{"compound": "La(SeO3)F", "space_group": "P21/m", "system": "holes", "method": "HSE06 + spin-orbit coupling", "Seebeck coefficient at 600 K and a carrier concentration of 1e+18 cm⁻³ [μV/K]": 726, "Seebeck coefficient at 600 K and a carrier concentration of 1e+19 cm⁻³ [μV/K]": 527, "Seebeck coefficient at 600 K and a carrier concentration of 1e+20 cm⁻³ [μV/K]": 331, "Seebeck coefficient at 600 K and a carrier concentration of 1e+21 cm⁻³ [μV/K]": 146}